DFT results

Q: What does r2SCAN meta-GGA give for TiNb₃Mn₈ intermetallic (Cm, #8)?
A: The volume is 14.5 Å³ per atom.

Q: What does r²SCAN+rVV10 give for InBi₂ intermetallic (P2₁/m, #11)?
A: The volume is 31.9 Å³ per atom.

Task: estimate the r2SCAN meta-GGA result for K₄U₅O₂₁Te₂ (P-1, #2).
Answer: volume 17.1 Å³ per atom

Task: estimate the r²SCAN+rVV10 result for Li₂GeBr₄ (Fdd2, #43).
Answer: volume 25.0 Å³ per atom

Q: What does r2SCAN meta-GGA give for ZrTaGa (Fmmm)?
A: The volume is 18.3 Å³ per atom.

Q: What does r²SCAN+rVV10 give for NbBr₂F₂ (Immm, #71)?
A: The volume is 21.3 Å³ per atom.

Task: estimate the r2SCAN meta-GGA result for LaMnPt₂ intermetallic (R-3m, #166).
Answer: volume 21.2 Å³ per atom

Q: What does r²SCAN+U give for Cr₄Cu₂CaBa₄F₂₈ (C2, #5)?
A: The volume is 13.9 Å³ per atom.

Task: estimate the r²SCAN+U result for sodium scandium vanadium chloride (NaScVCl₆) (P-31c, #163).
Answer: volume 24.2 Å³ per atom

Task: estimate the r2SCAN meta-GGA result for Ba3Br2F4 (I4/mmm).
Answer: volume 23.6 Å³ per atom

Q: What does r²SCAN+rVV10 give for K₂TiO₆H₆ (R-3, #148)?
A: The volume is 11.1 Å³ per atom.

Q: What does r²SCAN+U give for NbMnCaSrO₆ (I-4m2, #119)?
A: The volume is 12.3 Å³ per atom.

Q: What does r2SCAN meta-GGA give for barium iridium antimonide (BaIr₂Sb₂) (P2₁/m, #11)?
A: The volume is 23.2 Å³ per atom.

Task: estimate the r2SCAN meta-GGA result for uranium nickel phosphide (UNi₄P₂) (P4₂/mnm, #136).
Answer: volume 12.8 Å³ per atom

Task: estimate the r2SCAN meta-GGA result for VWRuPt intermetallic (Pmmm, #47).
Answer: volume 14.3 Å³ per atom

Task: estimate the r2SCAN meta-GGA result for lanthanum tin germanide (La₂SnGe₂) (P4/mbm, #127).
Answer: volume 26.6 Å³ per atom

Task: estimate the r2SCAN meta-GGA result for ScCuZn4 (Pmma).
Answer: volume 15.3 Å³ per atom

Q: What does r2SCAN meta-GGA give for thallium lead manganese oxide (Tl₂PbMnO₆) (R3, #146)?
A: The volume is 13.7 Å³ per atom.

Q: What does r2SCAN meta-GGA give for PdPtP (Pnma)?
A: The volume is 15.1 Å³ per atom.

Task: estimate the r2SCAN meta-GGA result for La₂NiZn₇ intermetallic (P-4m2, #115).
Answer: volume 18.8 Å³ per atom

Q: What does r²SCAN+rVV10 give for Ge₂SiF₈ (C2/m, #12)?
A: The volume is 14.5 Å³ per atom.

Task: estimate the r²SCAN+rVV10 result for K3MgBr6 (Cmc21).
Answer: volume 36.1 Å³ per atom

Q: What does r2SCAN meta-GGA give for scandium titanium iron silicide (ScTiFeSi₂) (C2/m, #12)?
A: The volume is 15.1 Å³ per atom.

Task: estimate the r²SCAN+rVV10 result for C₈H₁₆N₂O₄ (P2₁, #4).
Answer: volume 8.3 Å³ per atom